{"formula": "Al₅GaLa₂", "sg": "No. 38", "case": "gallium-site silicon (SiGa), 1-in-4 replacement", "xc": "vdW-DF3-opt2", "remark": "doubtful", "substitution energy E_sub [eV]": 0.0}